DFT results

r²SCAN with HSE06 band edges run on perovskite strontium hafnium sulfide (Pnma, orthorhombic), La atom occupying a Sr lattice site (La_Sr) finished: transition level above valence band (+1/0) = 2.32 eV, transition level below conduction band (+1/0) = 0.00 eV
r²SCAN with HSE06 band edges run on russellite bismuth tungsten oxide, Bi self-interstitial (Bi_i) (remark: further charges may be stable) finished: transition level above valence band (+5/+3) = 1.22 eV, transition level below conduction band (+5/+3) = 2.14 eV, transition level above valence band (+3/+1) = 2.62 eV, transition level below conduction band (+3/+1) = 0.73 eV
DD-RSH-CAM run on C10H14Cu2I2N4Se2 (P21/c), H vacancy, site 4e at 0.42 0.17 0.08 finished: transition level above valence band (0/-1) = 3.13 eV, transition level below conduction band (0/-1) = 1.81 eV
r²SCAN with HSE06 band edges run on ordered Ga0.5Al1.5O3 (R-3, rhombohedral), Ga self-interstitial (Ga_i) (remark: further charges may be stable) finished: transition level above valence band (+3/+1) = 5.46 eV, transition level below conduction band (+3/+1) = 1.42 eV
hybrid DFT (HSE06) run on AgIn2SbTe2 (Cmc2_1, orthorhombic), antisite Te on the Sb sublattice (Te_Sb) finished: transition level above valence band (+1/0) = 0.47 eV, transition level below conduction band (+1/0) = 0.00 eV
DFT (r2SCAN) run on bixbyite diindium trioxide (Ia-3, cubic), C-vacancy pair (C_O–v_O) (remark: the host may rearrange around C_O–v_O(+4)) finished: transition level above valence band (+4/0) = 1.35 eV
hybrid DFT (HSE06) run on barium zinc oxide (P3_121, trigonal), Ba self-interstitial (Ba_i) (remark: further charges may be stable) finished: transition level above valence band (+2/+1) = 3.83 eV, transition level below conduction band (+2/+1) = 0.11 eV, transition level above valence band (+1/0) = 3.91 eV, transition level below conduction band (+1/0) = 0.03 eV
r²SCAN with HSE06 band edges run on caesium hexafluorohafnate (P-3m1, trigonal), Al atom occupying a Hf lattice site (Al_Hf) (remark: further charges may be stable) finished: transition level above valence band (0/-1) = 3.89 eV, transition level below conduction band (0/-1) = 5.68 eV